Simulation summary

Compound; Method; C-O distance in the transition state (breaking bond) [Å]; Magnitude of the transition state's imaginary frequency (rigid slab) [cm-1]; Net Bader charge on the adsorbate in the transition state [e]; Zero-point correction to the forward barrier [eV]
the reaction CHOH* → CH* + OH* on Ru(0001); rev-vdW-DF2; 1.99; 366; -0.64; -0.07
the reaction CH2C(O)N* → CH2CN* + O* on Cu(111); rev-vdW-DF2; 1.89; 354; -1.40; -0.08